Computed values

Crystal; Space group; Case; Theory; Result
YSc2Rh3; P4/mmm; neutral Rh vacancy (13-fold site), 24-atom cell, from the pure elements; r2SCAN+SOC; E_form 2.18 eV
YGa3Al2; P-3m1; -; r2SCAN+D3(BJ)-ATM; density of electronic states g(E) within roughly 0.4 eV on either side of the Fermi level 0.219 states/eV per atom